DFT results

Ti2WMoC4 (space group C2/m, #12), (010) face, film 6.1 angstroms in thickness / DFT-r2SCAN / work function 4.14 eV